Simulation summary

B2Be19C9 (P63mc) by PBEsol => shear elastic modulus 227 GPa, tensile modulus 497 GPa
Mn6Nb3Si2Zr (P3m1), (0001) surface by r2SCAN => surface energy 2.12 J/m2